hafnium(IV) oxide (HfO2) (Pca21, orthorhombic), aluminum–yttrium complex (Al_Hf–Y_Hf) by DFT-HSE06 (remark: the host may rearrange around Al_Hf–Y_Hf(+2); the host may rearrange around Al_Hf(+1); the host may rearrange around Y_Hf(+1)) → complex binding energy for Fermi level at the host's own trapped hole's level (isolated defects minus complex) 1.40 eV